Simulation summary

- Co(0001) (clean surface), As atom (bonded to 3 H, and to Co of the surface) of intact adsorbed AsH3, coverage 1.19 per nm²: r2SCAN ΔSCF on r2SCAN+rVV10 geometries (remark: not checked against measurements; at best metastable, as a reacted form is lower) shift in As 3d5/2 core ionisation energy (binding energy plus adsorbate-free surface work function) relative to arsenic attached to 3 H in AsH3 gas -1.49 eV, arsenic 3d5/2 chemical shift (initial-state part, relative to arsenic bonded to 3 H in AsH3 vapour, after adding the work function of the surface without adsorbates) 1.79 eV, final-state (FS) term of the As 3d5/2 CLS (ref. As bound to 3 H in AsH3 gas, adsorbate-free surface WF added) -3.28 eV
- bare (110) face of GaAs, surface As atom (bonded to 3 Ga, and to Si of the adsorbate; 0.3 Å below the adsorbate-free surface's top heavy atom) beside the adsorbed product of the step SiH3(NiPr2) → SiH3* + NiPr2*, coverage 0.74 per nm²: r2SCAN ΔSCF on r2SCAN+rVV10 geometries (remark: its lab check passed, but had no case like this; the product may have lower forms) As 3d5/2 relative binding energy (substrate line set to zero) 0.33 eV, initial-state As 3d5/2 chemical shift referenced to the substrate signal 0.10 eV, As 3d5/2 final-state shift vs. the substrate line 0.23 eV
- bare (110) face of InAs, surface As atom (bonded to 3 In, and to Ti of the adsorbate; 0.4 Å below the adsorbate-free surface's top heavy atom) beside the adsorbed product of the step TiCl4 → TiCl3* + Cl*, coverage 0.64 per nm²: HSE06 ΔSCF on r2SCAN+rVV10 geometries (remark: its lab check passed, but had no case like this; the product may have lower forms) As 3d5/2 relative binding energy (substrate line set to zero) 0.36 eV